DFT results

[B3LYP-D4/C-PCM with 12 explicit outer waters] aqueous [Si(C4H5O6)(OH)3], tetrahedral, singlet, ligand bound by 1 alcohol O, protonated at alcohol O and carboxyl O ×2; ligand, in any protonation state: L-tartrate: mean bond length from Si to the ligand's alcohol O = 1.636 Å, ⟨r(Si–O_OH)⟩ = 1.631 Å, number of H-bonds donated by the solute to the outer waters = 6, hydrogen-bond number N_HB (donor: outer waters, acceptor: solute) = 6
[B3LYP-D4/C-PCM with 12 explicit outer waters] aqueous [Si(C4H4O5)(OH)2(H2O)], trigonal bipyramidal, singlet, ligand bound by 1 alcohol O and 1 carboxyl O, protonated at carboxyl O; ligand, in any protonation state: L-malate: mean bond length from Si to the ligand's alcohol O = 1.670 Å, avg. d(Si–O_carboxyl) = 1.816 Å, ⟨r(Si–O_OH)⟩ = 1.661 Å, mean Si–O(H2O) bond length = 1.843 Å, number of H-bonds donated by the solute to the outer waters = 4, hydrogen-bond number N_HB (donor: outer waters, acceptor: solute) = 6
[B3LYP-D4/C-PCM with 12 explicit outer waters] aqueous [Si(C4H3O6)(OH)3]²⁻ ion, trigonal bipyramidal, singlet, ligand bound by 1 alcohol O and 1 carboxyl O, protonated at alcohol O; ligand, in any protonation state: L-tartrate: mean bond length from Si to the ligand's alcohol O = 1.690 Å, avg. d(Si–O_carboxyl) = 1.899 Å, ⟨r(Si–O_OH)⟩ = 1.689 Å, number of H-bonds donated by the solute to the outer waters = 3, hydrogen-bond number N_HB (donor: outer waters, acceptor: solute) = 11